At the MACE-MPA-0+D3(BJ) (machine-learned potential) level, Na2MgSn (P63/mmc, no. 194) (+2% [0001] uniaxial strain) shows an energy difference ΔE with respect to the unstrained lattice of 1.366 meV/atom and an applied uniaxial stress (σ > 0 for tension) of 0.820 GPa.